Computed values

When c-SrTiO3:Sn (Pm-3m) with Sn_Ti on 12.5% of Ti sites, 2.1×10²¹ cm⁻³ (periodically doped with neutral impurities, r2SCAN cell parameters from before doping, excluding SOC) is calculated with DFT-r2SCAN (remark: not checked against measurements; forms that distort the whole host were lower), the host-band free-carrier count per dopant is 0.00.